We ran r2SCAN+rVV10 on Im-3m Mo(111) on I4/mmm NbPd3(101) and found that its interface separation energy is 5.11 J m-2, its shortest nearest-neighbor distance across the interface is 2.58 angstrom and its contact potential difference Φ(Mo) − Φ(NbPd3) is -0.0822 eV. We ran a dielectric-dependent hybrid with spin–orbit coupling on AgTaO3/Ba0.5Ca0.5TiO3 on Ba0.5Ca0.5TiO3(001) (remark: this method failed a lab check: barrier for electrons) and found that its conduction-band edge of Ba0.5Ca0.5TiO3 above that of AgTaO3 is -0.194 eV. We ran r2SCAN+rVV10 on LaOS(201) covered by RuAl(100) (remark: this method failed a lab check: work of separation) and found that its interface separation energy is 2.49 J m-2. When AlP(100) covered by As2Te3(001) is calculated with r2SCAN+rVV10, the interface separation energy is 1.12 J m-2, the shortest nearest-neighbor distance across the interface is 2.37 angstrom and the interface dipole Δ is -0.184 eV. We ran r2SCAN+rVV10 on SnF3(100) covered by MoC(10-10) and found that its shortest nearest-neighbor distance across the interface is 2.38 angstrom and its interface dipole Δ is -0.366 eV. We ran r2SCAN on the (10-10) surface of TiFe6Ge6 (P6/mmm) and found that its γ_surf is 1.48 J m-2. When Dy2O3(110) covered by CoAl(100) is calculated with r2SCAN+rVV10 with HSE06 band edges (remark: this method failed a lab check: a barrier's change between two metals on one substrate; 4f levels left out), the Φ_Bn is 1.71 eV and the Φ_Bp is 3.78 eV. When Sb2S3(100) covered by SiTe2(01-11) is calculated with r2SCAN+rVV10 with HSE06 band edges (remark: this method failed a lab check: a barrier's change between two metals on one substrate), the Φ_Bn is 0.843 eV and the Φ_Bp is 0.942 eV. When the RbLaS2(0001)/WSe2(0001) interface is calculated with r2SCAN+rVV10 with HSE06 band edges, the valence-band edge of RbLaS2 above that of WSe2 is 0.729 eV and the conduction-band edge of RbLaS2 above that of WSe2 is 2.74 eV. When the CaHBr homobilayer is calculated with r2SCAN+rVV10 (remark: this method failed a lab check: normal stiffness), the normal traction–separation stiffness is 34.0 GPa/nm. When Zr(0001) covered by V2AlC(0001) is calculated with r2SCAN+rVV10, the interface separation energy is 4.42 J m-2, the shortest nearest-neighbor distance across the interface is 2.58 angstrom and the contact potential difference Φ(V2AlC) − Φ(Zr) is 0.560 eV. When tetragonal BaTiO3(100) covered by WC(10-10) is calculated with r2SCAN+rVV10, the shortest nearest-neighbor distance across the interface is 2.07 angstrom and the interface dipole Δ is 0.185 eV. We ran r2SCAN+rVV10 on RbSmSe2(10-14) covered by δ-NbN(100) (remark: this method failed a lab check: work of separation) and found that its interface separation energy is 0.952 J m-2. We ran r2SCAN+rVV10 on a WSe2/SnS van der Waals heterostructure and found that its binding energy per unit area is 18.9 meV Å⁻², its interlayer separation is 3.43 angstrom and its interface dipole Δ is 0.00103 eV. We ran r2SCAN+rVV10 on InVO4(010) covered by Ca(111), coincidence cell 2 and found that its shortest nearest-neighbor distance across the interface is 2.17 angstrom and its interface dipole Δ is -3.14 eV. When ZnSiAs2(110) covered by TiSi2(001) (Fddd) is calculated with r2SCAN+rVV10, the shortest nearest-neighbor distance across the interface is 2.40 angstrom and the interface dipole Δ is -0.847 eV. We ran r2SCAN+rVV10 with HSE06 band edges on the AlInAs2(100) [zincblende (110)]/K3Bi(10-10) interface, coincidence cell 2 and found that its valence-band edge of AlInAs2 above that of K3Bi is -1.19 eV and its conduction-band edge of AlInAs2 above that of K3Bi is 0.0336 eV. We ran r2SCAN+rVV10 on La4Ni2InB6 (R-3m) and found that its work of adhesion to Cu(001) (r2SCAN+rVV10) is 2.56 J m-2. When hexagonal CdS(11-20) covered by Ba2ZrS4(001) is calculated with r2SCAN+rVV10, the interface separation energy is 0.887 J m-2, the shortest nearest-neighbor distance across the interface is 2.63 angstrom and the interface dipole Δ is -2.09 eV. We ran r2SCAN+rVV10 on PtS2 on WSi2N4 and found that its binding energy per unit area is 18.1 meV Å⁻², its interlayer separation is 3.32 angstrom and its interface dipole Δ is 0.146 eV. When triclinic HfZrO4(001) [baddeleyite (001)] covered by Ir3Si(001) is calculated with r2SCAN+rVV10, the shortest nearest-neighbor distance across the interface is 2.10 angstrom and the interface dipole Δ is 0.590 eV. When LaCuO2(11-20) covered by AuSn(10-10) is calculated with r2SCAN+rVV10 with HSE06 band edges (remark: this method failed a lab check: a barrier's change between two metals on one substrate), the Φ_Bn is 1.92 eV and the Φ_Bp is 1.89 eV. When Ir2ZnSi (P4/mmm) is calculated with r2SCAN, the magnetization M is 0.00 μB per atom. When Zr2Se(110) covered by TbZn(110) is calculated with r2SCAN+rVV10, the interface separation energy is 2.41 J m-2, the shortest nearest-neighbor distance across the interface is 2.80 angstrom and the contact potential difference Φ(TbZn) − Φ(Zr2Se) is 0.354 eV.